First-principles data

PBEsol ΔSCF on r2SCAN+rVV10 geometries gives a surface Y atom (bonded to 5 O, and to 2 O of the adsorbate; 1.4 Å below the adsorbate-free surface's top heavy atom) beside reacted hexafluoroacetylacetone (enol) (split into C5HF6O2 (on Y) and H (on O)) on fluorinated bixbyite Y2O3(111), with 3.1 bridging F per nm² (coverage 0.52 per nm²) (remark: its lab check passed, but had no case like this; its calibration, in a metal, may not carry over; other products may be lower; less sure for a transition metal in a compound) an E$_B$(Y 3d5/2) (adsorbate-free surface E$_{vac}$ = 0, calibrated to one experimental line) of 161.33 eV.